CrIr5 (110) surface in P4/mmm, #123, t_film = 5.7 Å / r2SCAN / work function 5.2 eV
TiTaAl4 (010) surface in Cmcm, #63, t_film = 18.2 Å / WC / work function 4.0 eV